Simulation summary

Task: estimate the r²SCAN result for monoclinic Cu₂HgGeTe₂SSe (Cm) ([001] axis strained by +2.4%, remaining dimensions unchanged).
Answer: mean NN distance 2.442 Å, minimum distance from Ge to its nearest neighbors 2.300 Å and maximum distance from Ge to its first-shell neighbors 2.622 Å

Q: What does r²SCAN give for In3Ga2AlAs6 (Pmm2) (on the lattice of In3Ga2AlSb6)?
A: The mean NN distance is 2.727 Å and the average distance from the As site to its 4 nearest neighbors is 2.751 Å.

Task: estimate the r²SCAN result for trigonal RbYSnBr₆ (P312) (fixed RbScSnBr₆ cell).
Answer: mean NN distance 2.875 Å and average distance from the Y site to its 6 nearest neighbors 2.793 Å

Q: What does HSE06 give for trigonal LaCuS₂ (P3m1) (+2.25% shear, axes [0001] and [1-100])?
A: The mean NN distance is 2.478 Å, the minimum distance from La to its nearest neighbors is 2.801 Å and the maximum distance from La to its first-shell neighbors is 2.953 Å.

Task: estimate the rVV10 result for trigonal SnSeTe (P-3m1) (fixed PtSeTe cell).
Answer: mean NN distance 2.824 Å and average distance from the Sn site to its 6 nearest neighbors 2.824 Å

Q: What does r²SCAN give for Ti3VC2Si2 (P3m1) (on the lattice of Ti3VC2Ge2)?
A: The mean NN distance is 2.245 Å and the average distance from the Si site to its 12 nearest neighbors is 2.871 Å.

Task: estimate the r²SCAN result for tetragonal NbNi₂Si₃ (P-4m2) (fixed VNi₂Si₃ cell).
Answer: mean NN distance 2.326 Å and average distance from the Nb site to its 4 nearest neighbors 2.404 Å

Q: What does PBEsol give for orthorhombic SrYAl₂ (Amm2) (fixed SrCaAl₂ cell)?
A: The mean NN distance is 2.996 Å and the average distance from the Y site to its 6 nearest neighbors is 3.154 Å.

Q: What does r²SCAN give for tetragonal Fe₂CoMn₂Ni (P4mm) (fixed Fe₂CoPt₂Ni cell)?
A: The mean NN distance is 2.573 Å and the average distance from the Mn site to its 12 nearest neighbors is 2.676 Å.

Q: What does r²SCAN give for orthorhombic NbTaV (Imma) (+1.5% shear, axes [100] and [001])?
A: The mean NN distance is 2.721 Å, the minimum distance from Nb to its nearest neighbors is 3.009 Å and the maximum distance from Nb to its first-shell neighbors is 3.263 Å.

Task: estimate the r²SCAN result for Cs2AgAuTe2 (P-6m2) (+1% uniaxial strain along [0001], other dimensions held).
Answer: mean NN distance 3.167 Å, minimum distance from Te to its nearest neighbors 2.770 Å and maximum distance from Te to its first-shell neighbors 2.770 Å

Task: estimate the r2SCAN+D3(BJ) result for ZrSe3 (P21/m) (+3% biaxial strain in the (001) plane, other dimensions held).
Answer: mean NN distance 2.545 Å, minimum distance from Zr to its nearest neighbors 2.749 Å and maximum distance from Zr to its first-shell neighbors 2.954 Å

Task: estimate the r²SCAN result for orthorhombic NbMo₂ (Cmmm) (fixed WMo₂ cell).
Answer: mean NN distance 2.716 Å and average distance from the Nb site to its 8 nearest neighbors 2.741 Å

Q: What does HSE06 give for rhombohedral Sr₃Lu₄O₉ (R32) (fixed Ba₃Lu₄O₉ cell)?
A: The mean NN distance is 2.273 Å and the avg. 1NN shell distance (Sr site) is 2.607 Å.

Q: What does r²SCAN give for tetragonal Zn₂GeSiP₄ (I-4) (fixed Zn₂GeSiAs₄ cell)?
A: The mean NN distance is 2.383 Å and the average distance from the P site to its 4 nearest neighbors is 2.428 Å.

Task: estimate the PBEsol result for HgCdS2 (P3m1) (on the lattice of HgZnS2).
Answer: mean NN distance 2.426 Å and average distance from the Cd site to its 4 nearest neighbors 2.424 Å

Q: What does HSE06 give for rhombohedral SrLaSbS (R3m) (fixed SrLaAsS cell)?
A: The mean NN distance is 3.022 Å and the average distance from the Sb site to its 6 nearest neighbors is 3.135 Å.

Task: estimate the r²SCAN result for orthorhombic Co₂N (dicobalt nitride) (Pnnm) (+3.6% shear, axes [001] and [100]).
Answer: mean NN distance 1.862 Å, minimum distance from Co to its nearest neighbors 1.862 Å and maximum distance from Co to its first-shell neighbors 1.892 Å

Q: What does r²SCAN give for La2BiO2 (I4/mmm) (+1.12% shear strain between [001] and [100])?
A: The mean NN distance is 2.637 Å, the minimum distance from O to its nearest neighbors is 2.372 Å and the maximum distance from O to its first-shell neighbors is 2.374 Å.

Task: estimate the r²SCAN result for Ti2ZnGa (I4/mmm) (on the lattice of Ti2ZnSn).
Answer: mean NN distance 2.867 Å and average distance from the Ga site to its 12 nearest neighbors 2.887 Å

Q: What does r²SCAN give for monoclinic PbSiO₄ (P2/c) (fixed SnSiO₄ cell)?
A: The mean NN distance is 1.789 Å and the average distance from the Pb site to its 6 nearest neighbors is 2.116 Å.

Q: What does HSE06 give for wurtz-stannite Ag₂CdSiS₄ (+3.6% shear, axes [010] and [100])?
A: The mean NN distance is 2.286 Å, the minimum distance from Si to its nearest neighbors is 2.127 Å and the maximum distance from Si to its first-shell neighbors is 2.146 Å.

Q: What does r²SCAN give for rhombohedral LaNiSi₂ (R-3m) (fixed SrNiSi₂ cell)?
A: The mean NN distance is 2.552 Å and the average distance from the La site to its 20 nearest neighbors is 3.563 Å.

Q: What does r²SCAN give for orthorhombic Si₂CN₄ (Aea2) (+2.25% shear, axes [001] and [100])?
A: The mean NN distance is 1.490 Å, the minimum distance from N to its nearest neighbors is 1.202 Å and the maximum distance from N to its first-shell neighbors is 1.734 Å.